Calculated properties

TiCoGa5 (P4/mmm, No. 123), +2% strain along the [001] axis, no transverse cell relaxation; DFT (PBE); density of states within about 0.2 eV of the Fermi level: 0.421 states/eV per atom; energy relative to the unstrained cell: 2.962 meV/atom; uniaxial stress, positive in tension: 3.445 GPa
GeO2 (C2/c); GLLB-SC (remark: doubtful); hole mass (harmonic mean over directions): 4.839 m_e
CoNiSn8 (C222, No. 21); vdW-DF-cx; lowest optical phonon at the zone centre (negative if imaginary): 48.96 cm⁻¹
TaNbW2O8 (Cmm2, No. 35), +2% biaxial strain parallel to (010), zero out-of-plane strain; DFT (PBEsol) (remark: doubtful: the cells may differ in a second way, such as a distortion that only some of them made, so their differences needn't come from the stated change); density of states within about 0.4 eV of the Fermi level: 0.372 states/eV per atom; energy relative to the unstrained cell: 26.61 meV/atom; mean in-plane stress, positive in tension: 11.63 GPa